Q: What does r2SCAN meta-GGA give for Co2NiBe3 [P4/nmm] (remark: the magnetic order is undecided)?
A: The net magnetic moment μ is 0.00 μB/atom.

Q: What does r2SCAN meta-GGA give for ZnSc2Se4 [Pnma]?
A: The net magnetic moment μ is 0.00 μB/atom.

Q: What does r²SCAN+rVV10 give for BaTe3 (barium tritelluride) [P-421m]?
A: The net magnetic moment μ is 0.00 μB/atom.

Task: estimate the r²SCAN+rVV10 result for Li2CeBr4Cl2 [C2/m].
Answer: net magnetic moment μ 0.00 μB/atom

Q: What does GGA-PBEsol give for VS (vanadium monosulfide) [Pnma]?
A: The net magnetic moment μ is 0.00 μB/atom.

Q: What does r2SCAN meta-GGA give for KNaRh2O4 [P2/m]?
A: The net magnetic moment μ is 0.00 μB/atom.

Q: What does r²SCAN+rVV10 give for KPbCl3 [R-3]?
A: The net magnetic moment μ is 0.00 μB/atom.

Task: estimate the r²SCAN+rVV10 result for PbSnCl4 [P21/m].
Answer: net magnetic moment μ 0.00 μB/atom

Task: estimate the r²SCAN+rVV10 result for BaAl2S4 (barium thioaluminate) [I422].
Answer: net magnetic moment μ 0.00 μB/atom

Task: estimate the r²SCAN+rVV10 result for ZrSeS [P21/m].
Answer: net magnetic moment μ 0.00 μB/atom

Task: estimate the r2SCAN meta-GGA result for MgCu2Al [Fm-3m].
Answer: net magnetic moment μ 0.00 μB/atom

Q: What does r2SCAN meta-GGA give for Mg3Ir5B2 [P4/mbm]?
A: The net magnetic moment μ is 0.00 μB/atom.

Q: What does r2SCAN meta-GGA give for MgHgIn2 [I4/mmm]?
A: The net magnetic moment μ is 0.00 μB/atom.

Q: What does r2SCAN meta-GGA give for TlZrS2 [P63/mmc]?
A: The net magnetic moment μ is 0.00 μB/atom.

Task: estimate the r²SCAN+rVV10 result for ZrTeI [Pmmn].
Answer: net magnetic moment μ 0.00 μB/atom

Task: estimate the r2SCAN meta-GGA result for YZnGaO4 [R3m].
Answer: net magnetic moment μ 0.00 μB/atom

Q: What does r2SCAN meta-GGA give for Sc3AuBe3Si2 [P-62m]?
A: The net magnetic moment μ is 0.00 μB/atom.

Q: What does GGA-PBEsol give for GeS [R3m]?
A: The net magnetic moment μ is 0.00 μB/atom.

Q: What does GGA-PBE give for Hf2Ru3Si [P63/mmc]?
A: The net magnetic moment μ is 0.00 μB/atom.

Q: What does r²SCAN+rVV10 give for cubic lithium bismuthide?
A: The net magnetic moment μ is 0.00 μB/atom.

Q: What does r2SCAN meta-GGA give for SrSn5 [P6/mmm]?
A: The net magnetic moment μ is 0.00 μB/atom.

Q: What does r2SCAN meta-GGA give for RbSbCl2F4 [C2/m]?
A: The net magnetic moment μ is 0.00 μB/atom.

Q: What does r2SCAN meta-GGA give for Tl3AsO4 (thallium(I) arsenate) [Imm2]?
A: The net magnetic moment μ is 0.00 μB/atom.

Q: What does r2SCAN meta-GGA give for ThNiSn [F-43m]?
A: The net magnetic moment μ is 0.00 μB/atom.

Task: estimate the r2SCAN meta-GGA result for MgS2 [Pa-3].
Answer: net magnetic moment μ 0.00 μB/atom

Q: What does r2SCAN meta-GGA give for Sr4NiPtCu2 [P-6m2]?
A: The net magnetic moment μ is 0.00 μB/atom.

Q: What does GGA-PBEsol give for TaBe2 [Fd-3m]?
A: The net magnetic moment μ is 0.00 μB/atom.

Q: What does r²SCAN+rVV10 give for KSn4P3 [R-3m]?
A: The net magnetic moment μ is 0.00 μB/atom.

Task: estimate the r²SCAN+rVV10 result for LiBi2InTe4 [R-3m].
Answer: net magnetic moment μ 0.00 μB/atom

Q: What does r2SCAN meta-GGA give for RbB3O5 (rubidium triborate) [C2/c]?
A: The net magnetic moment μ is 0.00 μB/atom.

Task: estimate the r2SCAN meta-GGA result for Rb2AlBO4 [F-43m].
Answer: net magnetic moment μ 0.00 μB/atom

Task: estimate the r²SCAN+D4 result for MoO3·H2O [Cc].
Answer: net magnetic moment μ 0.00 μB/atom